Calculations on substitutional B neighboring a Co interstitial defect in elemental silicon-I (charge 0, spin 1, about C3v symmetry, nucleus: Co with 1 B at 2.17 Å and 9 Si at 2.44 to 2.79 Å, part of the defect and with the most spin) with HSE yield a spin density integrated over the atom's Voronoi cell of 1.791 electrons, an integrated s spin density inside the atomic PAW sphere of 0.008 electrons, a PAW-sphere p spin population of the atom of 0.010 electrons and a d-orbital spin population in the atom's PAW sphere of 1.779 electrons.